Calculated properties

LDA run on NaLi2O9 [No. 44] finished: density of states within about 0.4 eV of the Fermi level = 0.229 states/eV per atom
GGA-PBEsol run on ScTaAu8 [No. 83] finished: density of states within about 0.4 eV of the Fermi level = 0.382 states/eV per atom, shear modulus (Hill average) = 50.70 GPa, Young's modulus (Hill average) = 138.8 GPa, highest zone-centre vibration of the computed cell = 228.5 cm⁻¹, Poisson's ratio (Hill average) = 0.368, longitudinal speed of sound in a polycrystal = 3.721 km/s
HSE run on Zr4Mo4Al3Ga [No. 38] finished: density of states within about 0.4 eV of the Fermi level = 0.414 states/eV per atom
r²SCAN run on Co4CuAgAl4 [No. 6] finished: density of states within about 0.4 eV of the Fermi level = 0.522 states/eV per atom, spin polarisation near the Fermi level = -37.61 %, largest spin moment on one atom = 1.619 μB
LAK run on Zr2MoWGe4Si4 [No. 21] finished: density of states within about 0.4 eV of the Fermi level = 0.203 states/eV per atom
HSE run on HfZr3Au4Al4 [Imm2] (remark: doubtful: the cells may differ in a second way, such as a distortion that only some of them made, so their differences needn't come from the stated change) finished: density of states within about 0.4 eV of the Fermi level = 0.237 states/eV per atom
GGA-PBEsol run on Hf2ZrTi3N6 [C2/m], at 9 GPa finished: density of states within about 0.4 eV of the Fermi level = 0.365 states/eV per atom
r²SCAN run on Mg3Y6Al2In [Immm] finished: density of states within about 0.4 eV of the Fermi level = 0.574 states/eV per atom
r²SCAN run on ZrTi4VN6 [No. 146] finished: density of states within about 0.4 eV of the Fermi level = 0.432 states/eV per atom
LDA run on Sc2LaAl9 [No. 166] finished: density of states within about 0.4 eV of the Fermi level = 0.523 states/eV per atom
HSE run on V2MoCr [No. 71] finished: density of states within about 0.4 eV of the Fermi level = 0.726 states/eV per atom
AM05 run on La5Cu [P4/mmm] finished: density of states within about 0.4 eV of the Fermi level = 1.343 states/eV per atom
HISS run on Nb2PtNi [No. 65] finished: density of states within about 0.4 eV of the Fermi level = 0.455 states/eV per atom
GGA-PBEsol run on Mg3PtPd2 [P4/mmm] finished: density of states within about 0.4 eV of the Fermi level = 0.258 states/eV per atom
PBEsol+SOC run on ZrCo5 [No. 216] finished: density of states within about 0.4 eV of the Fermi level = 1.418 states/eV per atom, largest spin moment on one atom = 1.686 μB, largest orbital moment on one atom, in size = 0.101 μB
WC run on Hf3MoSi2 [No. 10] (remark: doubtful: the average over energy may be far from the value at the Fermi level itself, and can even change the other way) finished: density of states within about 0.4 eV of the Fermi level = 0.580 states/eV per atom
rVV10 run on Zr2PS2 [No. 12] finished: density of states within about 0.4 eV of the Fermi level = 0.351 states/eV per atom
LDA run on WIr2Rh [Cmcm] finished: density of states within about 0.4 eV of the Fermi level = 0.633 states/eV per atom
SG4 run on Y3ZnAlIn [No. 139] finished: density of states within about 0.4 eV of the Fermi level = 0.587 states/eV per atom, energy of mixing from Y3ZnAl2 and Y3ZnIn2 in the P4/mmm structure = 9.861 meV/atom
LDA run on MgCoSb [No. 216] finished: density of states within about 0.4 eV of the Fermi level = 0.891 states/eV per atom
BEEF-vdW run on CNb2 [P-3m1] finished: density of states within about 0.4 eV of the Fermi level = 0.513 states/eV per atom
HSE run on VPd [P4/nmm] finished: density of states within about 0.4 eV of the Fermi level = 0.716 states/eV per atom
rVV10 run on CuSiSO2 [No. 26] finished: density of states within about 0.4 eV of the Fermi level = 0.283 states/eV per atom, spin polarisation near the Fermi level = -27.68 %, shear modulus (Hill average) = 15.86 GPa, Young's modulus (Hill average) = 41.05 GPa, highest zone-centre vibration of the computed cell = 898.2 cm⁻¹, largest spin moment on one atom = 0.236 μB
LAK run on Pd3O8 [No. 148] finished: density of states within about 0.4 eV of the Fermi level = 0.442 states/eV per atom